Simulation summary

According to r2SCAN meta-GGA, substitutional Ti on the Hf site in amorphous Hf41Si11N48 (site-averaged) (remark: not checked against measurements; a learned potential made the glass; sites were chosen for an easy hop of the host's atom) has an attractive interaction energy with a neighbouring Hf vacancy (negative if repulsive) of -0.30 eV, a barrier to jump into a neighbouring Hf vacancy of 1.18 eV and a vacancy-hop activation energy relative to Hf self-diffusion (migration barrier difference minus binding energy) of -0.32 eV.